alpha-Al2O3 [R-3c], Hf on Al's site next to a vacancy of O, in its lowest form at each charge | DFT-r2SCAN (remark: not checked against measurements) | relaxation volume in charge state +1 with the Fermi level at the valence band maximum 6.4 Å3 | V$_{rel}$ (q = +1, E$_{F}$ = CBM) 14.4 Å3 | strain derivative of the defect formation energy, dE_f/dε, for biaxial tension in the (001) plane, q = +1, E$_{F}$ at the VBM -124 meV/% | strain sensitivity of the defect formation energy under [100] uniaxial tensile stress, signed minimum over orientations (q = +1, Fermi level at VBM) -46 meV/% | formation energy change per unit tensile strain under [100] uniaxial stress, highest value over orientations, q = +1, E$_{F}$ at the valence band maximum -40 meV/%
isolated Ta adatom at the A-type step (square microfacet) of Re(0001) | r2SCAN+rVV10 (remark: this method missed its lab check on barriers) | hop barrier on the terrace at the top of the step 0.339 eV | E$_{d}$ for hopping along the lower side of the step edge 0.587 eV | barrier for adatom descent by rolling over the step edge, from the upper-edge site 1.108 eV | excess energy of the hop-down transition state over the terrace-hop transition state 1.024 eV | interlayer diffusion barrier by the exchange (push-out) mechanism, from the upper step edge 0.586 eV | step-edge (Ehrlich–Schwoebel) barrier for interlayer exchange, descent saddle minus terrace saddle 0.502 eV
Si(110):H with a single H on every topmost Si atom, O atom (bonded to Ru, and to Si of the surface; one of 2 alike) of intact adsorbed RuO4, adsorbed at a surface density of 0.80 × 10¹⁴ per cm² | r2SCAN on r2SCAN+rVV10 geometries (remark: at best metastable, as a reacted form is lower; a bond of the surface opens) | ground-state QTAIM charge of O -1.14 e | max–min spread in initial-state O 1s chemical shifts among like atoms 0.18 eV
dissociation of adsorbed SiH$_{4}$ into adsorbed SiH$_{3}$ and H on the Cl-covered, Si-terminated NbSi$_{2}$(10$\bar{1}$2) surface (9.1 Cl nm⁻²), supercell area of 1.53 nm² | RPBE//rev-vdW-DF2 (remark: the layer has a lower arrangement that the search missed; the surface itself rearranges; the layer rearranges into a higher form than its reference, and a lower one may exist; the search may have missed a lower arrangement of the layer; may include a further rebuilding of the surface; the barrier may be far too high, as the top wasn't joined to the reactant; any barrier to entering the layer is left out; no saddle, as the path falls straight to the products) | E$_{max}$(proposed path) − E(gas-phase reactant) 0.91 eV
SiO$_{2}$ on (001)-oriented Si$_{0.75}$Ge$_{0.25}$ strained to match the silicon lattice, Si atom (bonded to 3 Si at 2.35 to 2.43 Å; 2.0 Å from the defect's centre; 6.6 Å into the Si0.75Ge0.25 from the interface) at a Ge vacancy (charge -1; spin moment 1 μB; 7.7 Å into the Si0.75Ge0.25 from the interface) in a stack | r2SCAN ΔSCF on HSE06 geometries (remark: atoms' shifts narrowly missed their lab check; one small model of the interface; the alloy is an ordered stand-in; the mean of any spin-split line; the frozen core made Si's shifts 12% too large in test molecules) | Si 2p CLS vs. the mean BE in the defect-free Si$_{0.75}$Ge$_{0.25}$ interior -0.64 eV
the gas-phase ligand exchange Cu(P(CH3)3)(acac) + Al(CH3)3 → Cu(P(CH3)3)(CH3) + Al(acac)(CH3)2, acac: acetylacetonate | ωB97X-D3(BJ) | ΔS$_{rxn}$ at 298 K and 1 bar -19.3 J/(mol K) | zero-point energy correction to the reaction enthalpy 3.9 kJ/mol
cyclic CH(CH$_{3}$)CH$_{2}$CH$_{2}$CH$_{2}$CH$_{2}$ adsorbed on the Si-terminated HfSi(210) surface (lattice parameters b < c < a) | rev-vdW-DF2 | maximum C-C bond length within the adsorbate 1.55 Å
ZnO, vanadium-on-Zn substitution, ground-state configuration in each charge state | DFT-r2SCAN (remark: not checked against measurements) | lowest principal elastic dipole moment at charge +3 and E$_{F}$ = E$_{v}$ (positive sign: defect expands the lattice) 11.7 eV | elastic dipole tensor, middle principal component, q = +3, E$_{F}$ at VBM, positive if the defect expands the lattice 15.1 eV | maximum principal elastic dipole, charge +3, E$_{F}$ − E$_{VBM}$ = 0 (positive for expansion) 15.1 eV
gas-phase oxidative addition Ir(EtCp)(CO) + CH3CH2I → Ir(C2H5)(EtCp)I(CO) | ωB97X-D3(BJ) | activation entropy at 298 K and 1 bar relative to the separated reactants on the singlet surface -199.1 J/(mol K) | zero-point energy correction to the activation enthalpy from separated reactants (singlet pathway) 0.6 kJ/mol
β-phase ZrF$_{4}$(100), ligand transfer F* + Al(CH3)2(OCH3) → OCH3* + AlF(CH3)2, which hands OCH3 to a top Zr atom (originally bonded to 6 F), 1.54 nm² supercell | rev-vdW-DF2//r2SCAN+rVV10 (remark: not checked against measurements) | E$_{ads}$ of the reactant prior to reaction (more negative = stronger binding) -2.10 eV | energy of reaction between the separated reactants and the separated products -0.65 eV | ΔE from separated reactants to adsorbed products, prior to desorption -2.09 eV | desorption energy of the gaseous reaction product 1.44 eV
orthorhombic MoN [Pnma, orthorhombic], Rh in solid solution, chemical potentials bounded by the elemental phases or spontaneous vacancy formation, competing compounds not considered | PBEsol on r2SCAN geometries (remark: not checked against measurements; the perfect host can distort, which makes this less sure; this route is in doubt) | equilibrium interstitial diffusion activation energy Q in the Mo-rich limit, measured from its lowest-energy site 6.97 eV | equilibrium interstitial diffusion activation energy Q in the N-rich limit, measured from its lowest-energy site 8.04 eV
tetragonal AlTiN$_{2}$ [I4$_{1}$/amd, tetragonal], Br$_\text{i}$ center, another low-energy site, Br kicks out an N and takes its site, Br next to 3 Al, 3 Ti and 11 N, host N displaced off lattice sites, 0.10 Å from the nearest ideal N site | r2SCAN+rVV10 on rescaled r2SCAN geometries (remark: not checked against measurements; the small cell strains the interstitial, raising its energy) | site energy relative to the r2SCAN ground-state site (Br with 3 Al, 3 Ti, 8 N neighbours, host N off lattice sites), no zero-point correction 0.06 eV